Simulation summary

Crystal  Symmetry  Theory  Remark  Result
triclinic SrIrF6  P-1, No. 2  r2SCAN  Some of its fitted couplings may be false, so none of these values can be relied on  θCW 0.23 K
tetragonal MnSn4Se5  I4, No. 79  HSE06  -  calculated band-gap energy 0.6 eV
Ti8MnPd3  P4/mmm  r2SCAN  -  average volume of titanium atoms by Bader partitioning 13.0 Å3; average volume of manganese atoms by Bader partitioning 18.5 Å3; average volume of palladium atoms by Bader partitioning 21.7 Å3
trigonal CaLaNi2As2  P-3m1, No. 164  r2SCAN  -  absolute value of eQV_zz/h at the lanthanum nucleus 23.9 MHz; highest NQR transition frequency for La 5.12 MHz; electric field gradient Vzz at Ni 3.21 ×10²¹ V/m²; EFG asymmetry (Ni) 0.00; absolute value of eQV_zz/h at the nickel nucleus 12.6 MHz; highest NQR transition frequency for Ni 6.29 MHz
tetragonal Sc4Ni3Zn  P4/mmm, No. 123  r2SCAN  -  reflectivity (450 nm) 40 %; reflectivity (550 nm) 35 %; reflectivity (633 nm) 34 %; reflectivity (650 nm) 35 %
triclinic C17H15NNiO5S  P-1, No. 2  r2SCAN+rVV10 shifted to the HSE06 gap  -  refractive index at 589 nm in a direction 24° from the b axis 1.67; refractive index at 589 nm nearly normal to the ab plane 1.77; refractive index for 589 nm light polarised at an angle of 41° to the a-axis 1.94
orthorhombic Zr2AuC  Cmcm, No. 63  r2SCAN  -  ε2 at 3 eV excluding the intraband (Drude) term 12; ε2 at 5 eV excluding the intraband (Drude) term 9.3
triclinic IO3  P-1, No. 2  r2SCAN+rVV10  -  second-order elastic constant C44 24.1 GPa; second-order elastic constant C55 14.9 GPa; second-order elastic constant C66 19.6 GPa; second-order elastic constant C14 0.5 GPa; second-order elastic constant C15 -0.6 GPa; second-order elastic constant C16 2.0 GPa
orthorhombic TlCuPu2O8  Cmmm, No. 65  r2SCAN  -  mean atomic volume 13 A^3/atom
monoclinic CoRuAs6  C2/m, No. 12  r2SCAN  -  resistivity × MFP, worst axis 56.9 ×10⁻¹⁶ Ω m²
Ni2NbAl  P63/mmc  r2SCAN  -  number of electrons in occupied 3d states per Ni atom 8.8; DOS-weighted average of E − EF over occupied Ni 3d states -2.55 eV; number of electrons in occupied 4d states per Nb atom 4.3; DOS-weighted average of E − EF over occupied Nb 4d states -2.81 eV; number of electrons in occupied 3p states per Al atom 2.5; DOS-weighted average of E − EF over occupied Al 3p states -3.42 eV
trigonal BaRuV2O8  P-3, No. 147  r2SCAN  -  electron DOS effective mass 7.4 m₀; conduction-band effective DOS at 300 K 5.1e+20 cm⁻³; CB1–CB2 separation within the CBM spin channel 0.07 eV; hole eff. mass 13 m₀; hole DOS mass mdh 13 m₀; effective density of states for holes at T = 300 K 1.2e+21 cm⁻³
tetragonal BaCdAsF  P4/nmm, No. 129  r2SCAN  -  compression modulus 50 GPa
rhombohedral BaSr(SeO4)2  R-3, No. 148  r2SCAN shifted to the HSE06 gap  -  direct absorption onset at α = 1 μm⁻¹ 6.62 eV; calculated absorption onset energy minus bandgap 0.55 eV; direct absorption onset at α = 10 μm⁻¹ 7.06 eV; direct-transition absorption coefficient α(589 nm) 0.00 per μm; ideal solar cell efficiency for a 0.5 μm thick absorber with direct absorption only 0.0 %
monoclinic CaLa5N6  C2/m, No. 12  r2SCAN  -  mean atomic volume 18 A^3/atom
rhombohedral CuZnTi(PO4)3  R3c, No. 161  r2SCAN  -  absolute value of eQV_zz/h at the zinc nucleus 7.49 MHz; highest NQR transition frequency for Zn 2.25 MHz; electric field gradient Vzz at Ti 0.24 ×10²¹ V/m²; EFG asymmetry (Ti) 0.00; absolute value of eQV_zz/h at the titanium nucleus 1.42 MHz; highest NQR transition frequency for Ti 0.305 MHz
tetragonal Ta2Au  I4/mmm, No. 139  r2SCAN  -  color coordinate L* 79; a* value 2; b* -2; colour coordinate C* (CIELAB) 3
La5Si2BO13  Pm  r2SCAN  -  calculated direct band gap 4.89 eV
trigonal RbCuPtCl6  P312, No. 149  r2SCAN+rVV10  -  formation energy from the elements -1.0 eV/atom
tetragonal TiPdZn  I4mm, No. 107  r2SCAN  -  free-carrier plasma frequency 2.67 eV; r.m.s. Fermi speed 2.94 ×10⁵ m/s; figure of merit ρ0λ 21.1 ×10⁻¹⁶ Ω m²; lowest free-carrier plasma energy 1.92 eV; plasma frequency along the direction where it is highest 2.98 eV; ρ0λ along the best axis 17.2 ×10⁻¹⁶ Ω m²
tetragonal PbEu2SnTe4  P4/mmm, No. 123  r2SCAN+rVV10  -  distance between the nearest tin and tellurium atoms 3.21 Å; distance between the nearest europium and tellurium atoms 3.24 Å; distance between the nearest lead and tellurium atoms 3.24 Å
monoclinic CsIn2Br4  C2, No. 5  r2SCAN+rVV10  -  energy above the convex hull 72 meV per atom; E_coh per atom 2.88 eV/atom; crystallographic density Dx 4.43 g/cc
AgV4S8  F-43m  r2SCAN  -  volume-normalized absorption cross section of a small nanosphere in water (400–700 nm) 13 μm²/μm³; volume-normalized absorption cross section of a small nanosphere in water (700–1350 nm) 6.2 μm²/μm³
triclinic SrZnMn(PO4)2  P-1, No. 2  r2SCAN+U  -  number of electrons in occupied 2p states per O atom 5.1; occupied O 2p band center relative to the valence band maximum -3.74 eV